monoclinic Cs2SHI (space group P2_1/m, monoclinic) was studied in r2SCAN+rVV10, where its formation enthalpy equals -1.29 eV/atom.
IrAsSe (space group P213) was studied in r2SCANh, where its net magnetic moment μ equals 0.00 μB/atom.